DFT results

HfO2/SiO2 on Si(001), Si atom (bonded to 2 O at 1.63 to 1.64 Å and 2 Si at 2.37 to 2.44 Å; 4.6 Å from the defect's centre; 0.2 Å into the Si from the Si/SiO2 interface at the channel's upper face) at interstitial H (charge +1; 0.9 Å into the Si from the Si/SiO2 interface at the channel's upper face) in a stack
functional: PBEsol ΔSCF on HSE06 geometries
remark: atoms' shifts narrowly missed their lab check; one small model of the interface; the frozen core made Si's shifts 12% too large in test molecules
XPS binding-energy shift of Si 2p from the same atom's defect-free value: 0.20 eV
initial-state term of ΔE$_{B}$(Si 2p) relative to the same atom in the defect-free model: 0.24 eV
final-state relaxation contribution to the Si 2p BE shift vs. the same atom with no defect: -0.04 eV

ScAl (space group Pm-3m), Co on Al's site
functional: RPBE on r2SCAN geometries
remark: not checked against measurements
solution energy of Co relative to bulk Co and bulk Al: 0.14 eV

SnO$_{2}$(110) (rutile, initially clean) + 1.6 HBr(ads) per nm², 1.29 nm² cell
functional: r2SCAN+rVV10
remark: sensitive to the slab's thickness
Q$_{Bader}$ (mean, before modification) of surface O that ends up bonded to 1 added H: -1.22 e
Q$_{Bader}$ (mean, after modification) of surface O bonded to 1 added H: -1.27 e
initial mean bond distance to back-bonded Sn neighbors, intact bonds, for surface O that takes up 1 added H: 1.978 Å
⟨d(O–Sn)⟩ of the intact back bonds after modification for surface O bonded to 1 of the added H atoms: 2.105 Å

zincblende zinc(II) sulfide, antisite sulfur on the zinc sublattice (S$_{Zn}$), net spin 1 μB at charge +1 and 0 μB at charge 0
functional: HSE06 hybrid DFT
remark: other motions may carry the capture; the carrier changes its orbital on the way; such barriers missed their lab check, and real ones can be far lower
Marcus barrier for electron capture in charge state +1: 2.02 eV

CH2CNH adsorbed on Al-terminated NiAl(100)
functional: RPBE//rev-vdW-DF2
remark: the same calculation in rev-vdW-DF2 missed its lab check on binding energies
free energy of adsorption with harmonic vibrational contributions at 200 °C and 10 Pa: -1.15 eV
free energy of adsorption with harmonic vibrational contributions at 300 °C and 10 Pa: -0.86 eV
free energy of adsorption with harmonic vibrational contributions at 400 °C and 10 Pa: -0.58 eV

carbon interstitial close to the SiO$_{2}$/Si$_{3}$N$_{4}$ interface, 1.3 Å into the amorphous SiO2 from interface 2, bonded to 1 N + 1 O + 1 Si at charge +2, bonded to 1 O + 2 Si at charge -2
functional: r2SCAN meta-GGA
remark: one site in one model; the defect moves or rebonds away from this site; its depth differs with its charge; the same calculation in HSE06 missed its lab check
U_eff (q = +1): -1.09 eV
U_eff (q = 0): 3.07 eV

gaseous Co(NH2)(chd), name: amido(1,3-cyclohexadiene)cobalt
functional: B2GP-PLYP-D3(BJ)//ωB97X-D3(BJ)
remark: not checked against measurements; a ground state's spin is unsure; spin-contaminated; this method's vertical and adiabatic electronic energies are in an impossible order, so at least one is poor
EA_v: 0.77 eV
adiabatic electron affinity: 0.65 eV

H$_{2}$O_ads + O_ads → 2 OH_ads on the (100) surface of iridium
functional: harmonic transition-state theory on RPBE//rev-vdW-DF2
remark: a lower minimum than the products' lies just after the saddle
common logarithm of the rate constant of the back reaction in s⁻¹ per site, at 300 °C and unit coverages: 11.2